First-principles data

Crystal	Case	Theory	Remark	ΔE_B(Zr 3d) relative to the perfect crystal [eV]
baddeleyite (zirconium oxide)	molybdenum-for-zirconium substitution (MoZr), charge +2, atom: Zr with 7 O at 2.04 to 2.24 Å, 4.0 Å from the defect	PBEsol ΔSCF on r2SCAN geometries	such values missed their lab check, which had only other elements	0.49